First-principles data

Within HSE06, Ti8MoSi3C3 in P1 (close pair) (remark: doubtful: it includes the strain energy of another functional's geometry) is found to have an energy of the pair relative to the two isolated defects of 0.039 eV.